r²SCAN gives the 102 O atoms in amorphous Ga-Zn-O with Ga:Zn = 5:1 (non-defective cell, melt-quench realization 4) (remark: not checked against measurements; a learned potential made the glass) an rms deviation of per-atom initial-state O 1s shifts from their mean of 0.34 eV, a lowest initial-state O 1s BE shift relative to the site average of -1.50 eV and a maximum initial-state O 1s CLS (site BE minus the atoms' mean BE) of 0.96 eV.
r²SCAN predicts that the 84 O atoms in amorphous In-Ga-Zn oxide (In:Ga:Zn = 1:3:6) (defect-free, quenched sample 7) (remark: not checked against measurements; a learned potential made the glass) has an rms deviation of per-atom initial-state O 1s shifts from their mean of 0.34 eV, a lowest initial-state O 1s BE shift relative to the site average of -0.92 eV and a maximum initial-state O 1s CLS (site BE minus the atoms' mean BE) of 0.74 eV.